Computed values

N2O* → N2* + O* on Mo(110) already carrying 2.7 × 10¹⁴ CH2CHCH2/cm², slab cell with a surface area of 1.12 nm² / rev-vdW-DF2 / dTS(N-O), breaking bond: 1.60 Å / modulus of the imaginary harmonic frequency of the transition structure on a rigid slab: 91 cm-1 / net Bader charge on the adsorbate in the activated complex: -1.74 e / zero-point vibrational energy correction to the forward reaction barrier: -0.01 eV
the reaction N2O* → N2* + O* on Rh(111) precovered with 9.9 CO per nm², 1.01 nm² cell / rev-vdW-DF2 (remark: the saddle is mainly another motion than the bond's breaking) / dTS(N-O), breaking bond: 1.26 Å / modulus of the imaginary harmonic frequency of the transition structure on a rigid slab: 170 cm-1 / net Bader charge on the adsorbate in the activated complex: -0.32 e / zero-point vibrational energy correction to the forward reaction barrier: -0.06 eV